Task: estimate the r2SCAN meta-GGA result for an O atom (bonded to 3 In; 2.64 Å from the defect) at an O vacancy holding one H (charge -1; as H on metal; the missing O was bonded to 3 In and 1 Ga; nearest metals In at 1.9 Å, Ga at 2.1 Å, In at 2.1 Å, In at 2.6 Å and In at 3.3 Å) in In-Ga-O in the amorphous phase (In:Ga at. ratio 2:1) (remark: not checked against measurements; a learned potential made the glass; the structure isn't a minimum in HSE06; it may ionize in a larger cell; metals trap two of the electrons, and in HSE06 such forms are almost never as stable as charge +1; without the cell's charged background, about 0.2 eV higher per unit of positive charge; with the core hole its sign may differ).
Answer: initial-state chemical shift of the O 1s binding energy from its mean in the defect-free film -0.02 eV and initial-state oxygen 1s core-electron binding energy minus that of the same atom without the defect -0.13 eV

Q: What does DD-r²SCAN give for Au on Si's site next to interstitial F in diamond cubic Si [Fd-3m] (in its lowest form at each charge)?
A: The minimum eigenvalue of the elastic dipole tensor P(q = -1), electron chemical potential at the VBM (positive for a defect that expands the host) is -0.5 eV, the intermediate principal component of the defect elastic dipole in charge state -1, Fermi energy at the valence-band maximum, positive for a defect that expands the host is 11.9 eV and the maximum principal elastic dipole, charge -1, EF − E_VBM = 0 (positive for expansion) is 17.5 eV.

Task: estimate the r²SCAN+rVV10 result for the reaction O-H* + VOCl3 → O-VOCl2* + HCl (first ligand exchange) on hydroxylated α-Al2O3(0001), with 15.3 bridging OH per nm² (1.37 nm² cell) (remark: this method missed its lab check on barriers; a higher saddle may lie on the way; the saddle covers only a later part of the step; the saddle covers only part of the step).
Answer: activation energy of the reverse reaction starting from the adsorbed products 0.29 eV

Q: What does B2GP-PLYP-D3(BJ)//ωB97X-D3(BJ) give for the gas-phase dissociation Hf(CF3)(NMe2)3 → Hf(CF3)(NMe2)2 + NMe2 (remark: not checked against measurements)?
A: The bond dissociation energy (BDE) at 0 K is 4.47 eV.

Q: What does HSE06 hybrid DFT give for C on O's site next to Ga on Zr's site in monoclinic ZrO2 [P21/c] (charge 0, spin 1/2, on the O site with 3 Zr at a mean 2.09 Å, about C1 symmetry, nucleus: O with 4 Zr at 2.13 to 2.36 Å, 2.81 Å from the atom with the most spin) (remark: this charge is never the stable one)?
A: The ¹⁷O hyperfine coupling (Axx + Ayy + Azz)/3 is -9.34 MHz, the electron–nuclear dipolar coupling constant T for ¹⁷O (A∥ = A_iso + 2T) is -2.56 MHz, the e²qQ/h for ¹⁷O is -1.10 MHz, the η_EFG is 0.33, the ∫(ρ↑ − ρ↓) dV over the atom's Voronoi cell is 0.018 electrons and the s-orbital spin population in the atom's PAW sphere is 0.001 electrons.

Q: What does r²SCAN molecular dynamics give for the recoil ejection of F from the surface of fluorinated monoclinic HfO2(001), with 7.6 bridging F per nm², then modified (added HF: 0.9 per nm²) (outermost F coordinated to 1 Hf of the surface, one run after a 8.155 eV kick straight out along the normal, lateral cell area 1.06 nm², 0 K) (remark: the fragment may still share charge with the slab where its flight was stopped)?
A: The peak magnitude of the restoring force acting on the F recoil is 3.31 eV/Å, the outward normal displacement of F at peak force is 0.54 Å, the exit angle relative to the surface normal as the fluorine breaks free is 17 degrees, the E∥ of F as it clears the surface is 0.17 eV, the kinetic energy Ek of the slab as the fluorine atom comes free of the surface is 0.26 eV and the maximum slab-atom displacement d_max as the F clears the surface is 0.44 Å.

Q: What does rev-vdW-DF2 give for an ordered monolayer of the aminosilane C8H21NSi (O-H* + R-SiMe2(NMe2) → O-SiMe2R* + HNMe2, R = butyl) on hydroxylated wurtzite ZnO(0001), with 5.6 bridging OH per nm² (areal density 2.22 nm⁻², 2-molecule supercell) (remark: this kind of calculation missed its lab check; the polar slab has an unscreened field)?
A: The monolayer height, measured from the uncoated surface's highest atom to the molecules' highest atom with H omitted is 4.7 Å.

Q: What does r²SCAN+rVV10 give for a shorted capacitor of polar (Pca21) Hf0.5Zr0.5O2 (001) between O-ended IrO2(100) electrodes (8 cation planes thick, ordered alloy, rutile IrO2 strained to fit the film, abrupt single-domain model, polarization counted from cubic fluorite, with 1/2 O removed for each outermost cation at its top interface, at the top electrode) (remark: this method missed its lab check; an electrode reconstructed; includes any change in the interface's bonding)?
A: The ΔΦB for electrons (P away from electrode − P toward electrode) is 0.63 eV and the effective screening length λ_eff is 0.079 Å.

Q: What does ωB97M-V//ωB97X-D3(BJ) give for the gas-phase dissociative ionization e⁻ + Y(NMe2)2(OH) → Y(NMe2)2⁺ + OH + 2 e⁻ (remark: not checked against measurements)?
A: The reaction threshold energy from thermochemistry at 0 K is 10.56 eV.

Q: What does ωB97M-V//ωB97X-D3(BJ) give for the gas-phase ligand exchange MoHCp(CO)3 + AlCl3 → MoCpCl(CO)3 + AlHCl2 (remark: not checked against measurements)?
A: The molar reaction enthalpy ΔrH at T = 298 K is 104.6 kJ/mol, the ΔG of reaction at 100 °C and 1 bar is 102.7 kJ/mol, the ΔG of reaction at 200 °C and 1 bar is 102.2 kJ/mol, the ΔG of reaction at 300 °C and 1 bar is 101.7 kJ/mol and the ΔG of reaction at 400 °C and 1 bar is 101.2 kJ/mol.

Task: estimate the r2SCAN meta-GGA result for a C vacancy near the SiO₂/4H-SiC interface on the polar faces (model 3) (z = 3.2 Å on the 4H-SiC side of interface 2 (C-face (0001̄) 4H-SiC against SiO₂), bonded to 4 Si atoms) (remark: one site in one model; a nearby site is lower; a lower state of another sort isn't counted; includes a wider rearrangement of the stack; involves a charge that breaks a bond of the interface's own; the same calculation in HSE06 missed its lab check).
Answer: effective correlation energy U (negative for negative-U behavior), charge state +1 0.02 eV

Q: What does ωB97M-V/SMD//B3LYP-D4 give for OH⁻-mediated Si–O bond scission in aqueous SiF₃-OAl(OH)₂(H₂O) (a molecular model of aluminum silicate) (with 3 extra explicit water molecules and 1 M etchant, via an associative route) (remark: this method missed its lab check; no saddle was found, so a constrained structure stands in for it; includes the metal's uptake of water; the metal may hold too few waters; forms with a further bridge, which can be much lower, were left out)?
A: The electronic energy ΔE of transition state 4 (Si–O bond rupture) referenced to the free reactants is -111.3 kJ/mol.